Calculated properties

crystal; symmetry; functional; calculated smallest direct gap [eV]
Al7GaN4P4; #160; hybrid DFT (HSE06); 0.254
SrBaSe2O6; #148; HLE17; 5.272